Formula & Space group & Case & Method & Remark & Result \\
\hline
ScAgIn & Amm2 & - & hybrid DFT (HSE06) & - & mean density of states in a window of roughly ±0.4 eV centred on E$_F$ 0.565 states/eV per atom; highest phonon frequency at q = 0 for the cell used in the calculation 219.0 1/cm \\
TaAsO & P2$_1$/c & - & TM & - & mean density of states in a window of roughly ±0.4 eV centred on E$_F$ 0.379 states/eV per atom \\
MoPd$_2$Ir & Cmcm & - & hybrid DFT (HSE06) & - & mean density of states in a window of roughly ±0.4 eV centred on E$_F$ 0.534 states/eV per atom; highest phonon frequency at q = 0 for the cell used in the calculation 239.4 1/cm; mixing energy relative to MoIr$_3$ and MoPd$_3$ in the P63/mmc structure 47.38 meV per atom \\
hexagonal VB$_2$ & - & - & hybrid DFT (HSE06) & - & mean density of states in a window of roughly ±0.4 eV centred on E$_F$ 0.285 states/eV per atom \\
ordered Mg$_{0.25}$Cd$_{0.75}$ZnZr & I4mm & - & SOGGA11 & - & mean density of states in a window of roughly ±0.4 eV centred on E$_F$ 0.565 states/eV per atom; mixing energy relative to MgZrZn and CdZrZn in the P4/nmm structure -16.49 meV per atom \\
TiTa2AlC2 & P63/mmc & - & HISS & - & mean density of states in a window of roughly ±0.4 eV centred on E$_F$ 0.224 states/eV per atom \\
Ca$_2$MgAu & Cmmm & - & DFT (PBEsol) & - & mean density of states in a window of roughly ±0.4 eV centred on E$_F$ 0.708 states/eV per atom \\
CrAu$_2$Pd & P4/mmm & - & hybrid DFT (HSE06) & - & mean density of states in a window of roughly ±0.4 eV centred on E$_F$ 0.320 states/eV per atom; near-E$_F$ spin polarization 55.59 %; largest local magnetic moment (spin contribution) 4.047 Bohr magnetons \\
La$_2$W$_4$PbSiGe$_2$C$_2$ & I4mm & - & mBEEF & - & mean density of states in a window of roughly ±0.4 eV centred on E$_F$ 0.461 states/eV per atom; mixing energy relative to La$_2$W$_4$SiGe$_3$C$_2$ and La$_2$W$_4$Pb$_3$SiC$_2$ in the I4mm structure 1.523 meV per atom \\
BaCuO2 & Cmmm & - & DFT (r2SCAN) & - & mean density of states in a window of roughly ±0.4 eV centred on E$_F$ 0.204 states/eV per atom \\
CuSe & C2/m & - & r²SCAN+rVV10 & - & mean density of states in a window of roughly ±0.4 eV centred on E$_F$ 0.389 states/eV per atom; highest phonon frequency at q = 0 for the cell used in the calculation 250.4 1/cm \\
Pd2Ni4ZnCd5 & I4/mmm & at 6 GPa & hybrid DFT (HSE06) & - & mean density of states in a window of roughly ±0.4 eV centred on E$_F$ 0.269 states/eV per atom \\
ordered Sr$_2$In$_{0.5}$Ga$_{2.5}$Si & Imm2 & - & optB88-vdW & - & mean density of states in a window of roughly ±0.4 eV centred on E$_F$ 0.390 states/eV per atom \\
Sc$_6$CoNi$_3$Zn$_2$ & I4mm & +0.8% biaxial strain in the (001) plane & r²SCAN+rVV10 & - & mean density of states in a window of roughly ±0.4 eV centred on E$_F$ 0.632 states/eV per atom; elastic strain energy 1.234 meV per atom; average in-plane stress (σ$_{xx}$ + σ$_{yy}$)/2 (tensile > 0) 1.558 GPa \\
CSn3 & P3m1 & - & HISS & - & mean density of states in a window of roughly ±0.4 eV centred on E$_F$ 0.280 states/eV per atom \\
Zr$_4$Ta$_3$TiGe$_4$ & I$\bar{4}$2m & - & AM05 & - & mean density of states in a window of roughly ±0.4 eV centred on E$_F$ 0.523 states/eV per atom \\
PtCo2NiGe2 & Pmm2 & - & rev-vdW-DF2 & - & mean density of states in a window of roughly ±0.4 eV centred on E$_F$ 0.971 states/eV per atom; near-E$_F$ spin polarization -45.29 %; largest local magnetic moment (spin contribution) 0.846 Bohr magnetons \\
As$_2$SO & P$\bar{1}$ & - & DFT (LDA) & - & mean density of states in a window of roughly ±0.4 eV centred on E$_F$ 0.185 states/eV per atom; arithmetic mean of the Voigt and Reuss shear moduli 16.82 GPa; Young's modulus (Voigt–Reuss–Hill average) 43.82 GPa; highest phonon frequency at q = 0 for the cell used in the calculation 525.7 1/cm; VRH Poisson's ratio 0.302 \\
Ti3AgN2 & P63/mmc & - & MS2 & doubtful: the average over energy may be far from the value at the Fermi level itself, and can even change the other way & mean density of states in a window of roughly ±0.4 eV centred on E$_F$ 0.590 states/eV per atom \\
ordered Zr$_{0.5}$Ti$_{0.5}$Ni$_2$Si$_2$ & Cmmm & - & HISS & - & mean density of states in a window of roughly ±0.4 eV centred on E$_F$ 0.388 states/eV per atom; highest phonon frequency at q = 0 for the cell used in the calculation 528.2 1/cm; mixing energy relative to ZrNi$_2$Si$_2$ and TiNi$_2$Si$_2$ in the I4/mmm structure 13.81 meV per atom \\
Zr2Ti2SiGe & Imma & - & hybrid DFT (HSE06) & - & mean density of states in a window of roughly ±0.4 eV centred on E$_F$ 0.609 states/eV per atom; arithmetic mean of the Voigt and Reuss shear moduli 69.33 GPa; Young's modulus (Voigt–Reuss–Hill average) 178.7 GPa; highest phonon frequency at q = 0 for the cell used in the calculation 354.8 1/cm; mixing energy relative to ZrTiSi and ZrTiGe in the P4/nmm structure 0.295 meV per atom; VRH Poisson's ratio 0.289 \\
Ni$_3$PdSi$_8$ & Pm$\bar{3}$m & - & HSEsol & - & mean density of states in a window of roughly ±0.4 eV centred on E$_F$ 0.209 states/eV per atom \\
Ta$_3$MnS$_8$ & R$\bar{3}$m & - & r²SCAN+rVV10 & - & mean density of states in a window of roughly ±0.4 eV centred on E$_F$ 0.392 states/eV per atom; near-E$_F$ spin polarization 25.28 %; highest phonon frequency at q = 0 for the cell used in the calculation 369.3 1/cm; largest local magnetic moment (spin contribution) 3.899 Bohr magnetons; mixing energy relative to MnS$_2$ and TaS$_2$ in the R$\bar{3}$m structure -2.880 meV per atom \\
FeIr5 & Cmmm & -1.2% uniaxial strain along [100] & v2-sregTM & - & mean density of states in a window of roughly ±0.4 eV centred on E$_F$ 1.019 states/eV per atom; largest local magnetic moment (spin contribution) 2.786 Bohr magnetons \\
In6Se3S & Pm & - & DFT (r2SCAN) & - & mean density of states in a window of roughly ±0.4 eV centred on E$_F$ 0.222 states/eV per atom; highest phonon frequency at q = 0 for the cell used in the calculation 191.2 1/cm; mixing energy relative to In$_3$Se$_2$ and In$_3$S$_2$ in the R$\bar{3}$m structure 3.190 meV per atom \\
ScTi$_5$W$_2$Zn$_4$ & I4/mmm & - & DFT (r2SCAN) & - & mean density of states in a window of roughly ±0.4 eV centred on E$_F$ 0.792 states/eV per atom; near-E$_F$ spin polarization -3.67 %; highest phonon frequency at q = 0 for the cell used in the calculation 271.3 1/cm; largest local magnetic moment (spin contribution) 1.054 Bohr magnetons \\
ZrVB4 & P6/mmm & 2 + 2 superlattice & PBEsol+SOC & - & mean density of states in a window of roughly ±0.4 eV centred on E$_F$ 0.270 states/eV per atom \\
Zr$_3$Ti$_3$Mn$_2$CoPd$_3$ & Cmm2 & - & DFT (r2SCAN) & - & mean density of states in a window of roughly ±0.4 eV centred on E$_F$ 0.815 states/eV per atom; highest phonon frequency at q = 0 for the cell used in the calculation 285.4 1/cm; mixing energy relative to ZrTiCoPd and ZrTiMnPd in the P4mm structure 10.33 meV per atom \\
Zr$_2$TiAg$_3$Zn$_3$In$_3$ & Cmm2 & - & DFT (PBEsol) & - & mean density of states in a window of roughly ±0.4 eV centred on E$_F$ 0.495 states/eV per atom; arithmetic mean of the Voigt and Reuss shear moduli 42.28 GPa; Young's modulus (Voigt–Reuss–Hill average) 111.9 GPa; highest phonon frequency at q = 0 for the cell used in the calculation 221.8 1/cm; mixing energy relative to TiAgZnIn and ZrAgZnIn in the P4mm structure 2.739 meV per atom; VRH Poisson's ratio 0.324 \\
Ga$_4$AlN$_4$Sb & Imm2 & - & WC & - & mean density of states in a window of roughly ±0.4 eV centred on E$_F$ 0.133 states/eV per atom \\
La$_6$As$_2$SbBi$_3$ & C2/m & at 6 GPa & DFT (PBEsol) & - & mean density of states in a window of roughly ±0.4 eV centred on E$_F$ 0.248 states/eV per atom \\
HfTiPd6Zn4 & I4/mmm & - & DFT (PBEsol) & - & mean density of states in a window of roughly ±0.4 eV centred on E$_F$ 0.493 states/eV per atom; arithmetic mean of the Voigt and Reuss shear moduli 51.17 GPa; Young's modulus (Voigt–Reuss–Hill average) 139.3 GPa; highest phonon frequency at q = 0 for the cell used in the calculation 251.5 1/cm; VRH Poisson's ratio 0.361; polycrystalline longitudinal elastic wave velocity v$_l$ 4.675 km/s \\